Relaxed structures from a DFT study of N on O's site in a stack of amorphous HfO2 and amorphous SiO2 between TiN(001) electrodes with 1.7 more O per nm²

They can include metastable forms and reference structures, such as a clean host or a free molecule. Learned potentials proposed many of the starting structures, and made any amorphous part.

A periodic cell (Hf35N66O121Si24Ti65), relaxed in r2SCAN:
311
Lattice="10.79 0 0 0 10.79 0 -0.2897 2.055 31.5144" pbc="T T T"
N 6.423 0.291 0.035
N 3.971 1.948 0.039
N 5.575 4.42 0.014
N 0.603 7.722 0.007
N 8.891 9.406 0.028
N 2.289 10.222 0.03
N 8.096 2.739 0.091
Ti 3.524 4.016 0.137
N 9.739 5.278 0.063
Ti 1.042 5.698 0.133
Ti 5.154 6.493 0.141
N 7.226 6.879 0.066
Ti 2.687 8.145 0.139
N 4.722 8.55 0.059
Ti 4.346 10.628 0.074
Ti 6.002 2.334 0.154
Ti 6.46 0.268 2.136
N 8.515 0.691 2.089
Ti 10.584 1.108 2.065
N 1.853 1.522 2.067
Ti 3.904 1.919 2.122
N 6.021 2.345 2.118
Ti 8.151 2.755 2.111
N 10.169 3.183 2.078
Ti 1.414 3.546 2.122
N 3.518 4.008 2.118
N 7.672 4.829 2.096
Ti 9.708 5.255 2.112
N 1.018 5.67 2.106
Ti 3.095 6.08 2.122
N 5.183 6.502 2.12
Ti 7.288 6.924 2.119
N 9.325 7.334 2.086
Ti 0.554 7.765 2.13
N 2.675 8.166 2.108
Ti 4.79 8.589 2.146
N 6.848 8.989 2.083
Ti 8.912 9.412 2.105
N 0.19 9.83 2.063
Ti 2.248 10.279 2.118
N 4.356 10.652 2.106
Ti 5.637 4.431 2.154
N 10.583 1.115 4.221
N 3.931 1.942 4.242
Ti 6.022 2.345 4.216
N 8.095 2.765 4.235
N 1.441 3.6 4.228
Ti 3.514 4.02 4.22
N 5.601 4.429 4.237
N 9.744 5.259 4.225
Ti 1.038 5.686 4.202
Ti 5.171 6.507 4.219
N 7.263 6.915 4.238
N 0.615 7.758 4.221
Ti 2.688 8.16 4.226
N 4.776 8.58 4.237
Ti 6.86 9 4.224
N 8.923 9.41 4.215
Ti 0.199 9.831 4.212
N 2.275 10.249 4.225
Ti 4.357 10.662 4.218
N 6.438 11.064 4.231
Ti 8.512 0.702 4.287
Ti 1.861 1.531 4.268
Ti 10.158 3.181 4.272
Ti 7.68 4.833 4.266
N 3.104 6.094 4.252
Ti 9.334 7.328 4.272
N 6.016 2.352 6.333
Ti 1.426 3.619 6.341
N 3.512 4.032 6.338
Ti 5.593 4.445 6.319
Ti 9.754 5.268 6.327
N 5.186 6.512 6.337
Ti 0.625 7.768 6.318
Ti 4.791 8.577 6.326
Ti 8.937 9.398 6.322
Ti 2.28 10.253 6.328
Ti 6.446 11.046 6.324
N 8.515 0.692 6.354
Ti 10.597 1.099 6.362
N 1.859 1.54 6.357
Ti 3.929 1.967 6.396
Ti 8.085 2.777 6.367
N 10.158 3.185 6.383
N 7.674 4.841 6.362
N 1.033 5.693 6.359
Ti 3.121 6.099 6.4
Ti 7.252 6.915 6.376
N 9.343 7.332 6.373
N 2.704 8.177 6.35
N 6.862 8.994 6.385
N 0.216 9.831 6.367
N 4.362 10.661 6.354
Ti 8.503 0.648 8.402
Ti 1.825 1.556 8.406
Ti 6.01 2.349 8.415
Ti 10.173 3.254 8.444
Ti 3.485 4.1 8.402
N 5.573 4.445 8.361
Ti 7.66 4.78 8.444
N 9.76 5.254 8.407
Ti 5.163 6.526 8.422
Ti 9.406 7.332 8.446
N 0.632 7.769 8.436
N 4.806 8.608 8.413
N 8.971 9.399 8.395
N 2.319 10.268 8.413
Ti 4.39 10.594 8.372
N 6.426 11.054 8.442
N 10.604 1.102 8.544
N 3.917 1.957 8.507
N 1.419 3.652 8.457
Ti 1.015 5.728 8.464
N 7.266 6.904 8.521
Ti 2.7 8.204 8.461
Ti 6.875 9.059 8.534
Ti 0.246 9.778 8.486
N 8.086 2.75 8.585
N 3.113 6.128 8.621
O 5.926 2.488 10.395
O 8.597 11.428 10.422
O 7.635 4.765 10.47
O 5.211 6.49 10.511
O 9.281 7.089 10.518
O 2.838 8.175 10.477
O 7.209 8.891 10.526
O 0.546 9.935 10.475
O 1.739 1.922 10.607
Hf 3.922 2.111 10.639
O 10.153 3.077 10.612
O 1.073 5.834 10.639
O 3.192 4.101 10.662
Hf 7.224 6.776 10.69
Hf 10.646 1.008 11.014
Hf 7.861 2.733 10.958
Hf 3.307 6.277 10.988
O 3.925 10.876 11.133
Hf 1.107 3.908 11.41
Hf 2.232 9.733 11.662
Hf 10.491 6.936 12.019
Hf 7.924 10.169 11.951
O 6.86 1.166 12.356
O 9.361 1.393 12.581
O 4.278 2.244 12.628
O 1.349 8.001 12.592
O 9.479 8.908 12.6
O 0.963 11.115 12.615
O 10.552 4.94 12.691
O 6.096 9.569 12.717
O 7.884 3.609 12.841
O 2.504 5.419 12.807
O 7.137 6.761 12.8
O 5.078 4.701 13.026
O 4.011 7.54 13.044
Hf 4.902 11.169 13.206
O 1.596 2.895 13.294
O 3.06 10.345 13.61
Hf 3.464 3.765 13.724
Hf 6.791 4.988 13.806
Hf 5.735 7.959 13.866
Hf 7.993 1.871 14.012
O 9.932 6.885 14.106
Hf 2.362 7.094 14.127
O 8.265 10.464 14.262
Hf 1.7 0.981 14.374
Hf 9.836 8.928 14.591
Hf 10.332 4.958 14.7
O 6.055 1.008 14.765
O 3.549 1.894 14.908
O 9.52 3.077 15.112
O 5.823 6.33 15.127
O -0.01 10.773 15.146
O 6.642 3.355 15.153
O 1.402 5.59 15.198
O 1.109 8.304 15.196
N 5.312 9.301 15.333
O 8.291 5.299 15.6
O 8.008 8.328 15.572
O 4.031 4.24 15.657
Hf 7.098 10.248 15.935
Hf 5.039 2.345 16.114
O 8.051 1.491 16.155
O 1.124 2.087 16.246
O 3.247 7.132 16.198
Hf 10.067 1.21 16.61
Hf 4.775 5.791 16.708
O 2.787 10.918 16.728
Hf 8.012 3.541 16.811
O 10.393 5.695 16.895
Hf 1.155 7.11 16.868
O 10.092 8.217 16.913
Hf 8.474 6.853 16.991
Hf 4.308 9.796 16.971
O 5.631 11.379 17.224
O 5.98 3.989 17.465
O 8.623 10.429 17.591
O 9.758 2.898 17.726
O 6.503 6.735 17.665
Hf 2.065 1.63 17.985
O 3.966 2.495 18.017
O 6.392 9.27 17.971
O 0.311 11.148 18.184
O 8.476 4.981 18.351
O 1.316 8.555 18.411
Hf -0.099 4.431 18.596
O 1.433 5.861 18.616
O 4.21 6.27 18.641
Hf 10.129 9.377 18.602
O 7.297 2.073 18.722
O 3.953 8.971 18.817
O 1.388 3.226 19.02
O 8.821 7.523 19.108
Hf 5.578 7.774 19.138
Hf 7.074 10.865 19.063
Hf 5.629 3.033 19.207
O 2.648 11.299 19.856
Hf 2.312 9.128 20.017
O 5.301 11.908 20
Hf 2.764 5.65 20.065
O 8.824 10.372 20.143
Hf 8.248 5.894 20.188
O 4.424 4.415 20.518
O 6.314 9.3 20.54
O 6.894 4.16 20.562
O 10.026 4.772 20.581
O 6.151 6.514 20.644
O 0.264 9.338 20.58
O 2.91 7.455 20.801
Si 3.919 11.629 20.817
Si 5.726 5.056 21.275
Si 9.812 10.04 21.4
O 4.113 10.168 21.548
O 1.607 5.058 21.57
O 3.776 2.046 21.888
Si 0.173 4.506 21.981
Si 5.685 9.747 21.96
O 8.272 6.226 22.107
O 10.375 11.329 22.13
O 0.259 2.946 22.359
O 9.124 9.03 22.445
O 6.475 11.067 22.476
O 5.596 5.031 22.859
Si 0.376 1.541 23.108
O 5.598 8.67 23.152
O 10.267 5.181 23.273
O 1.928 11.865 23.265
Si 3.344 1.821 23.473
O 6.524 2.705 23.5
Si 8.822 5.865 23.568
O 0.565 8.413 23.645
Si 6.182 11.95 23.828
Si 9.746 8.593 23.893
O 3.14 9.11 23.947
Si 6.335 4.214 24.075
O 4.575 11.761 24.107
O 7.772 4.899 24.343
O 3.167 3.12 24.415
O 9.049 7.235 24.393
Si 4.583 8.508 24.408
O 10.539 12.206 24.586
O 4.324 6.948 24.749
Si 1.735 8.823 24.702
O 9.549 9.778 24.955
O 7.069 11.411 25.023
O 5.367 4.182 25.363
O 1.275 10.167 25.454
Si -0.186 10.872 25.537
Si 3.814 3.85 25.742
O 1.959 7.604 25.742
O 5.093 9.16 25.801
O 2.949 5.183 26.026
Si 3.298 6.733 26.016
Si 7.166 11.554 26.65
O 7.889 2.182 26.922
O 10.292 11.253 27.034
O 3.743 3.071 27.133
O 7.875 10.188 27.136
O 5.636 11.706 27.17
O 4.02 7.327 27.348
Si 4.924 8.691 27.382
O 8.242 4.789 27.574
O 8.703 7.48 27.591
O 1.715 12.397 27.648
O 10.198 2.971 27.786
Si 8.6 3.238 27.95
O 6.334 8.429 28.078
Si 7.923 8.856 28.09
Si 0.141 12.34 28.059
O 4.185 9.857 28.253
Si 2.841 2.513 28.373
Si 8.566 6.105 28.515
Si 5.018 11.241 28.597
O 3.95 12.359 29.196
O 8.118 2.888 29.446
O 2.118 3.502 29.394
O 9.834 5.631 29.425
O 7.373 6.498 29.543
O 8.678 9.274 29.451
O -0.061 11.819 29.538
O 6.255 11.024 29.566
Ti 8.187 2.771 31.274
Ti 1.651 3.582 31.274
Ti 9.931 5.272 31.256
Ti 8.986 9.354 31.26
Ti 7.331 6.85 31.359
Ti 6.544 11.066 31.432
Ti -0.094 11.847 31.38
N 10.307 3.199 31.503
N 1.174 5.648 31.491
N 2.81 8.14 31.487

A periodic cell (Hf35N66O121Si24Ti65), relaxed in HSE06:
311
Lattice="10.79 0 0 0 10.79 0 -0.2897 2.055 31.5144" pbc="T T T"
N 10.586 1.165 0.03
N 1.433 3.585 0.027
N 0.568 7.735 0.047
N 6.386 0.295 0.067
N 3.926 1.955 0.08
N 8.045 2.755 0.146
N 5.539 4.434 0.054
N 9.704 5.3 0.119
N 7.196 6.87 0.133
N 4.677 8.553 0.105
N 8.858 9.412 0.067
N 2.253 10.244 0.07
Ti 4.309 10.633 0.137
Ti 5.969 2.314 0.206
Ti 3.481 4.032 0.186
Ti 1.039 5.732 0.186
Ti 5.067 6.51 0.189
Ti 2.646 8.135 0.181
N 8.477 0.702 2.114
Ti 10.572 1.094 2.103
N 1.816 1.529 2.095
Ti 3.829 1.925 2.144
N 5.982 2.353 2.144
Ti 8.155 2.763 2.135
N 10.132 3.192 2.09
N 3.481 4.012 2.143
N 7.638 4.825 2.118
Ti 9.64 5.28 2.146
N 0.976 5.677 2.134
Ti 3.061 6.075 2.116
N 5.146 6.506 2.147
Ti 7.252 6.928 2.135
N 9.293 7.348 2.11
N 2.633 8.175 2.127
N 6.81 9.001 2.092
Ti 8.847 9.403 2.148
N 0.148 9.837 2.067
Ti 2.227 10.317 2.147
N 4.327 10.655 2.132
Ti 6.405 0.289 2.172
Ti 1.366 3.522 2.172
Ti 5.625 4.443 2.199
Ti 0.508 7.799 2.182
Ti 4.782 8.586 2.194
N 10.546 1.123 4.23
N 3.887 1.947 4.245
Ti 5.986 2.317 4.222
N 8.057 2.776 4.23
N 1.406 3.606 4.23
Ti 3.475 4.038 4.212
N 5.55 4.435 4.248
N 9.707 5.259 4.227
Ti 1.04 5.725 4.199
Ti 5.084 6.522 4.213
N 7.225 6.919 4.245
N 0.568 7.764 4.223
N 4.73 8.588 4.245
Ti 6.836 9.027 4.228
N 8.894 9.417 4.228
Ti 0.143 9.81 4.191
N 2.231 10.25 4.237
Ti 4.343 10.676 4.202
N 6.4 11.055 4.244
Ti 8.437 0.736 4.332
Ti 1.835 1.525 4.316
Ti 10.119 3.213 4.29
Ti 7.615 4.806 4.289
N 3.073 6.101 4.268
Ti 9.33 7.303 4.319
Ti 2.621 8.145 4.262
N 5.978 2.353 6.325
Ti 1.364 3.579 6.301
N 3.474 4.034 6.312
Ti 5.58 4.48 6.285
Ti 9.685 5.284 6.297
N 5.146 6.517 6.319
Ti 0.591 7.798 6.276
N 2.669 8.183 6.347
Ti 4.774 8.563 6.291
Ti 8.874 9.38 6.312
Ti 2.224 10.304 6.306
Ti 6.423 11.044 6.306
N 8.477 0.689 6.353
Ti 10.566 1.086 6.353
N 1.816 1.549 6.355
Ti 3.869 1.994 6.397
Ti 8.053 2.784 6.367
N 10.109 3.191 6.396
N 7.637 4.846 6.375
N 0.99 5.701 6.354
Ti 3.124 6.073 6.439
Ti 7.18 6.914 6.383
N 9.298 7.335 6.388
N 6.825 9.001 6.401
N 0.167 9.827 6.383
N 4.324 10.664 6.351
N 5.532 4.45 8.336
Ti 4.392 10.598 8.333
Ti 8.421 0.681 8.377
Ti 1.795 1.534 8.365
Ti 5.962 2.322 8.386
Ti 10.14 3.303 8.416
N 1.37 3.656 8.413
Ti 3.457 4.085 8.363
Ti 7.593 4.753 8.431
N 9.716 5.249 8.399
Ti 0.978 5.739 8.427
Ti 5.127 6.543 8.395
Ti 9.391 7.302 8.425
N 0.593 7.779 8.414
Ti 2.629 8.232 8.41
N 4.775 8.614 8.377
N 8.933 9.402 8.388
N 2.283 10.273 8.39
N 6.379 11.053 8.431
N 10.566 1.093 8.529
N 3.875 1.945 8.465
N 7.231 6.91 8.517
Ti 0.152 9.749 8.494
N 8.053 2.762 8.574
N 3.075 6.138 8.576
Ti 6.848 9.085 8.554
O 5.888 2.46 10.359
O 7.575 4.764 10.449
O 2.804 8.175 10.443
O 0.484 9.915 10.433
O 8.504 11.452 10.405
O 1.694 1.943 10.547
O 3.152 4.082 10.54
O 5.184 6.506 10.492
O 9.244 7.102 10.51
O 7.138 8.909 10.532
Hf 3.87 2.104 10.585
O 10.115 3.064 10.619
O 1.021 5.834 10.58
Hf 7.182 6.782 10.711
Hf 3.249 6.215 10.756
Hf 10.584 1.004 10.948
Hf 7.797 2.74 10.931
O 3.911 10.883 11.091
Hf 1.093 3.923 11.38
Hf 2.237 9.772 11.59
Hf 10.464 7.007 12.022
Hf 7.86 10.179 11.994
O 6.785 1.167 12.426
O 1.019 11.193 12.493
O 9.313 1.176 12.585
O 4.201 2.276 12.553
O 10.532 5.008 12.642
O 1.364 8.068 12.581
O 9.391 8.874 12.636
O 2.57 5.419 12.674
O 7.94 3.521 12.823
O 7.19 6.699 12.819
O 6.072 9.566 12.88
O 5.117 4.625 13.048
Hf 4.882 11.261 13.239
O 1.575 2.981 13.294
O 4.174 7.533 13.372
O 3.066 10.335 13.578
Hf 3.505 3.778 13.769
Hf 6.837 4.903 13.792
Hf 8.014 1.784 14.05
Hf 2.409 7.097 13.982
Hf 5.936 7.956 14.113
O 10.192 6.971 14.17
Hf 1.725 1.037 14.258
O 8.191 10.404 14.357
Hf 10.435 4.899 14.647
Hf 9.694 8.989 14.65
O 3.617 1.841 14.785
O 5.997 11.633 14.915
O 9.634 3.019 15.018
O 0.094 10.698 15.018
O 6.711 3.241 15.133
O 1.546 5.566 15.11
O 5.954 6.179 15.187
O 8.434 5.229 15.505
O 7.961 8.19 15.542
O 1.84 8.417 15.451
O 4.132 4.094 15.724
N 5.321 9.1 15.696
O 8.183 1.47 16.16
O 1.274 1.961 16.192
Hf 5.023 2.164 16.247
Hf 7.032 10.238 16.201
O 3.406 6.865 16.41
Hf 3.542 9.134 16.529
Hf 10.197 1.107 16.564
Hf 8.146 3.485 16.724
O 10.292 8.024 16.7
O 10.543 5.469 16.822
Hf 4.963 5.609 16.794
Hf 1.309 6.849 16.837
O 3.267 11.048 16.806
Hf 8.6 6.759 16.934
O 9.039 10.23 17.176
O 6.164 3.833 17.487
O 6.082 11.57 17.513
O 9.852 2.796 17.679
O 6.676 6.679 17.706
Hf 2.2 1.558 17.986
O 4.063 2.521 18.116
O 6.868 9.264 18.145
O 0.512 11.048 18.114
O 1.501 8.493 18.236
O 8.595 4.921 18.291
Hf 10.271 9.251 18.429
Hf -0.013 4.311 18.585
O 1.531 5.783 18.609
O 4.055 8.963 18.577
O 4.391 6.19 18.688
O 1.468 3.137 19.001
O 9.106 7.428 18.979
Hf 5.692 7.85 19.043
O 7.522 2.058 19.18
Hf 5.81 2.999 19.29
Hf 7.033 10.917 19.291
Hf 2.453 9.115 19.873
O 2.712 11.27 19.866
O 8.982 10.27 19.985
Hf 2.899 5.641 20.061
Hf 8.354 5.886 20.114
O 5.32 11.933 20.133
O 0.425 9.264 20.446
O 10.102 4.739 20.546
O 6.997 4.256 20.561
O 4.543 4.43 20.581
O 6.259 6.604 20.603
O 6.275 9.327 20.613
O 3.05 7.476 20.717
Si 3.915 11.645 20.884
Si 9.979 9.991 21.249
Si 5.835 5.163 21.266
O 1.676 5.051 21.531
O 4.098 10.183 21.614
O 3.731 2.068 21.93
Si 0.244 4.494 21.946
O 8.362 6.207 22.038
Si 5.656 9.757 22.037
O 10.545 11.29 21.976
O 0.308 2.932 22.325
O 9.281 9.034 22.345
O 6.475 11.066 22.546
O 5.697 5.121 22.854
Si 0.404 1.513 23.046
O 10.333 5.17 23.236
O 5.596 8.682 23.224
O 1.943 11.884 23.352
Si 3.346 1.858 23.523
O 6.531 2.739 23.509
Si 8.885 5.856 23.509
O 0.626 8.408 23.673
Si 9.802 8.598 23.83
Si 6.193 11.99 23.871
O 3.162 9.148 24.046
Si 6.376 4.259 24.068
O 4.59 11.816 24.15
O 7.837 4.907 24.315
O 9.089 7.243 24.308
O 3.181 3.164 24.45
Si 4.593 8.521 24.484
O 10.471 12.153 24.477
O 4.32 6.966 24.814
Si 1.746 8.84 24.763
O 9.542 9.756 24.914
O 7.071 11.47 25.081
O 5.39 4.226 25.352
O 1.241 10.178 25.491
Si -0.224 10.877 25.499
Si 3.844 3.884 25.767
O 1.966 7.63 25.815
O 5.119 9.159 25.872
O 2.969 5.202 26.084
Si 3.3 6.753 26.079
Si 7.16 11.569 26.708
O 7.862 2.197 27.013
O 10.265 11.322 26.985
O 3.753 3.087 27.152
O 7.878 10.201 27.187
O 5.631 11.696 27.226
O 4.026 7.336 27.411
Si 4.928 8.697 27.444
O 8.229 4.806 27.645
O 8.696 7.492 27.663
O 1.692 12.428 27.67
O 10.176 2.987 27.853
Si 8.583 3.257 28.022
O 6.335 8.448 28.146
Si 7.917 8.871 28.143
Si 0.118 12.347 28.073
O 4.177 9.857 28.306
Si 2.836 2.525 28.382
Si 8.552 6.12 28.582
Si 4.998 11.245 28.645
O 3.925 12.366 29.215
O 2.117 3.509 29.419
O 8.102 2.921 29.519
O 9.809 5.65 29.504
O 8.659 9.285 29.512
O 7.352 6.506 29.603
O 6.219 11.037 29.631
O -0.079 11.808 29.552
Ti 8.142 2.782 31.331
Ti 1.63 3.583 31.258
Ti 9.924 5.283 31.32
Ti 8.975 9.349 31.303
Ti 7.265 6.841 31.399
Ti -0.134 11.844 31.403
N 2.777 8.151 31.475
Ti 6.525 11.121 31.476

A periodic cell (Hf35N66O121Si24Ti65), relaxed in HSE06:
311
Lattice="10.79 0 0 0 10.79 0 -0.2897 2.055 31.5144" pbc="T T T"
N 10.555 1.122 0.034
N 1.422 3.559 0.036
N 6.368 0.273 0.069
N 3.911 1.924 0.074
N 8.048 2.741 0.14
N 5.529 4.411 0.057
N 9.689 5.273 0.122
N 7.181 6.841 0.131
N 0.555 7.709 0.052
N 4.66 8.536 0.104
N 8.86 9.397 0.061
N 2.248 10.225 0.094
Ti 4.313 10.603 0.118
Ti 5.947 2.286 0.214
Ti 3.466 4.02 0.184
Ti 1.029 5.689 0.185
Ti 5.057 6.482 0.186
Ti 2.629 8.105 0.184
N 8.46 0.675 2.124
Ti 10.558 1.066 2.116
N 1.802 1.503 2.11
Ti 3.843 1.893 2.147
Ti 8.113 2.733 2.132
N 10.119 3.163 2.092
N 3.468 3.983 2.146
N 7.624 4.799 2.121
N 0.963 5.647 2.132
Ti 3.051 6.051 2.113
N 5.135 6.482 2.146
Ti 7.236 6.892 2.129
N 9.28 7.322 2.107
N 2.62 8.149 2.135
N 6.797 8.974 2.092
N 0.138 9.81 2.074
Ti 2.199 10.288 2.145
N 4.31 10.627 2.139
Ti 6.398 0.271 2.169
N 5.969 2.328 2.155
Ti 1.353 3.49 2.172
Ti 5.613 4.413 2.2
Ti 9.624 5.245 2.152
Ti 0.502 7.782 2.184
Ti 4.757 8.567 2.191
Ti 8.845 9.383 2.157
N 10.526 1.094 4.24
Ti 5.957 2.276 4.196
N 8.04 2.747 4.241
N 1.393 3.568 4.227
Ti 3.457 4.014 4.227
N 5.538 4.402 4.247
N 9.692 5.224 4.225
Ti 1.024 5.68 4.208
Ti 5.078 6.501 4.221
N 7.213 6.888 4.242
N 0.55 7.734 4.221
N 4.719 8.557 4.247
Ti 6.831 9.01 4.209
N 8.875 9.387 4.226
Ti 0.117 9.795 4.23
Ti 8.406 0.7 4.336
Ti 1.843 1.497 4.324
N 3.871 1.914 4.266
Ti 10.109 3.168 4.286
Ti 7.603 4.774 4.296
N 3.059 6.07 4.261
Ti 9.312 7.276 4.305
Ti 2.602 8.113 4.259
N 2.219 10.226 4.255
Ti 4.345 10.633 4.269
N 6.387 11.027 4.25
N 5.958 2.315 6.341
Ti 1.342 3.546 6.306
N 3.458 3.997 6.316
Ti 5.577 4.431 6.286
Ti 9.652 5.248 6.286
N 0.975 5.661 6.345
N 5.134 6.478 6.31
Ti 0.576 7.759 6.273
N 2.654 8.146 6.339
Ti 4.763 8.532 6.301
Ti 8.856 9.35 6.298
Ti 6.372 11.016 6.329
N 8.457 0.658 6.363
Ti 10.566 1.059 6.352
N 1.802 1.512 6.373
Ti 3.844 1.944 6.417
Ti 8.036 2.752 6.377
N 10.09 3.155 6.394
N 7.62 4.814 6.374
Ti 3.122 6.053 6.415
Ti 7.161 6.876 6.382
N 9.282 7.3 6.382
N 6.81 8.971 6.393
N 0.148 9.796 6.387
Ti 2.219 10.254 6.365
N 4.3 10.624 6.361
N 5.519 4.405 8.338
Ti 4.403 10.556 8.343
Ti 8.387 0.664 8.396
Ti 1.773 1.54 8.401
Ti 5.926 2.305 8.414
Ti 10.123 3.25 8.419
N 1.357 3.606 8.408
Ti 3.45 4.028 8.355
Ti 7.592 4.713 8.429
N 9.696 5.213 8.389
Ti 0.945 5.686 8.416
Ti 5.143 6.515 8.375
Ti 9.367 7.253 8.432
N 0.572 7.744 8.405
Ti 2.61 8.141 8.384
N 4.777 8.568 8.369
N 8.897 9.371 8.376
N 10.542 1.081 8.509
N 3.86 1.906 8.519
N 3.066 6.08 8.523
N 7.224 6.881 8.508
Ti 0.071 9.728 8.453
N 6.372 11.023 8.455
N 8.024 2.728 8.58
Ti 6.864 9.049 8.596
N 2.266 10.217 8.623
O 5.848 2.446 10.413
O 7.568 4.732 10.441
O 2.88 8.066 10.374
O 0.215 9.891 10.414
O 8.509 11.455 10.433
O 3.146 4.02 10.518
O 1.014 5.789 10.505
O 5.193 6.45 10.48
O 9.231 7.088 10.488
O 7.149 8.88 10.533
O 1.673 1.909 10.552
O 10.094 3.038 10.633
Hf 3.854 2.076 10.678
Hf 3.263 6.113 10.693
Hf 7.184 6.74 10.729
Hf 7.778 2.713 10.945
Hf 10.587 1.004 11.039
Hf 2.149 9.774 11.056
O 3.928 10.824 11.175
Hf 1.048 3.947 11.39
Hf 10.459 7.065 12.018
Hf 7.898 10.153 12.031
O 1.376 8.155 12.348
O 6.814 1.143 12.438
O 1.267 11.088 12.449
O 9.385 1.117 12.643
O 10.492 5.043 12.6
O 2.559 5.462 12.567
O 3.932 2.144 12.694
O 9.371 8.809 12.703
O 7.942 3.478 12.824
O 7.186 6.633 12.795
O 6.104 9.518 12.857
O 5.073 4.508 13.135
Hf 4.911 11.168 13.239
O 1.423 3.11 13.378
O 4.152 7.589 13.597
Hf 6.826 4.854 13.808
Hf 2.297 7.166 13.84
Hf 3.384 3.915 13.952
Hf 8.023 1.764 14.09
O 10.494 6.985 14.155
Hf 6.021 7.94 14.164
O 3.282 10.401 14.23
Hf 1.803 1.064 14.269
O 8.207 10.411 14.357
Hf 10.608 4.763 14.611
Hf 9.789 8.989 14.739
O 5.965 11.688 14.907
O 3.499 2.117 15.02
O 9.672 2.952 15.01
O 1.787 5.472 14.995
O 0.177 10.739 14.967
O 6.77 3.249 15.169
O 6.075 6.173 15.207
O 1.764 8.382 15.369
O 8.565 5.202 15.471
O 8.033 8.118 15.455
N 5.472 9.099 15.72
O 4.213 4.256 15.809
O 8.204 1.465 16.203
O 1.274 1.994 16.197
Hf 3.562 9.265 16.199
Hf 7.077 10.291 16.234
Hf 5.052 2.276 16.279
Hf 10.245 1.119 16.536
O 3.461 7.019 16.476
Hf 8.197 3.502 16.749
O -0.03 5.327 16.721
O 10.328 7.909 16.679
Hf 5.009 5.752 16.84
Hf 1.409 6.832 16.802
Hf 8.619 6.739 16.882
O 9.187 10.112 16.924
O 3.321 11.06 16.927
O 6.224 3.92 17.508
O 6.112 11.634 17.524
O 9.877 2.79 17.698
O 6.733 6.778 17.717
Hf 2.23 1.588 17.982
O 4.088 2.612 18.131
O 0.532 11.064 18.09
O 8.685 4.984 18.245
O 1.474 8.487 18.177
O 6.982 9.37 18.165
Hf 10.295 9.226 18.381
O 4.092 9.02 18.51
Hf 0.056 4.318 18.568
O 1.584 5.816 18.62
O 4.455 6.259 18.736
O 1.496 3.143 19.038
O 9.141 7.478 18.961
Hf 5.722 7.974 19.035
O 7.524 2.157 19.205
Hf 5.804 3.108 19.307
Hf 7.023 11.031 19.322
Hf 2.494 9.188 19.737
O 9.006 10.359 19.917
O 2.727 11.332 19.874
Hf 2.934 5.745 20.088
Hf 8.402 5.949 20.093
O 5.32 12.037 20.15
O 0.443 9.325 20.378
O 7.026 4.362 20.541
O 10.144 4.801 20.528
O 4.576 4.525 20.616
O 6.293 6.715 20.609
O 6.276 9.42 20.61
O 3.051 7.593 20.694
Si 3.916 11.723 20.898
Si 10.012 10.066 21.177
Si 5.878 5.275 21.27
O 1.71 5.127 21.546
O 4.125 10.283 21.65
O 3.729 2.156 21.936
Si 0.275 4.558 21.935
O 10.581 11.352 21.936
O 8.392 6.253 22.018
Si 5.67 9.839 22.045
O 0.34 2.995 22.313
O 9.31 9.108 22.281
O 6.516 11.136 22.546
O 5.747 5.199 22.861
Si 0.428 1.568 23.018
O 10.358 5.227 23.228
O 5.62 8.751 23.224
O 1.962 11.936 23.356
Si 3.36 1.918 23.523
O 6.571 2.802 23.526
Si 8.912 5.916 23.493
O 0.643 8.471 23.635
Si 9.818 8.67 23.769
Si 6.22 12.054 23.87
O 3.181 9.204 24.048
Si 6.408 4.327 24.073
O 4.616 11.885 24.143
O 7.871 4.975 24.321
O 9.106 7.319 24.266
O 10.485 12.207 24.448
O 3.193 3.214 24.466
Si 4.61 8.573 24.475
Si 1.755 8.888 24.736
O 4.331 7.017 24.801
O 9.548 9.818 24.864
O 7.08 11.501 25.082
O 5.41 4.281 25.355
O 1.245 10.219 25.475
Si -0.214 10.927 25.462
Si 3.865 3.931 25.774
O 1.965 7.667 25.782
O 5.139 9.199 25.872
O 2.986 5.246 26.09
Si 3.301 6.8 26.057
Si 7.175 11.584 26.704
O 7.888 2.206 27.011
O 10.274 11.362 26.955
O 3.766 3.131 27.164
O 7.89 10.214 27.191
O 5.652 11.726 27.239
O 4.017 7.379 27.398
Si 4.931 8.728 27.434
O 8.234 4.808 27.647
O 8.695 7.496 27.669
O 1.711 12.443 27.671
O 10.19 3.002 27.883
Si 8.593 3.262 28.026
O 6.334 8.463 28.147
Si 7.917 8.881 28.142
Si 0.134 12.358 28.061
O 4.181 9.887 28.301
Si 2.848 2.55 28.382
Si 8.551 6.122 28.58
Si 5.008 11.265 28.646
O 3.938 12.391 29.226
O 2.108 3.511 29.428
O 8.093 2.913 29.517
O 9.799 5.644 29.514
O 8.655 9.278 29.521
O -0.066 11.793 29.539
O 7.341 6.5 29.598
O 6.219 11.033 29.642
Ti 8.136 2.761 31.323
Ti 1.65 3.575 31.277
Ti 9.892 5.254 31.324
Ti 8.972 9.321 31.311
Ti 7.256 6.819 31.387
Ti -0.181 11.842 31.375
N 2.764 8.124 31.473
Ti 6.518 11.096 31.484
